Computed values

PBEsol ΔSCF on r2SCAN+rVV10 geometries gives a surface Ru atom (bonded to 6 Al and 4 Ru, and to Si of the adsorbate; 0.1 Å above the adsorbate-free surface's top heavy atom) beside intact adsorbed SiH3 on pristine RuAl (110) facet (1.00 nm⁻² coverage) (remark: its lab check passed, but had no case like this; partly dissociated, with a bond stretched by over 18%; at best metastable, as a reacted form is lower) a ΔBE(Ru 3d5/2) vs. the substrate peak of 0.13 eV.